Simulation summary

OFR2 predicts that the Cl3RbSn(100) surface [P2_1/m, monoclinic] (film thickness 10.9 Å) has an electron affinity (EA) of 2.6 eV.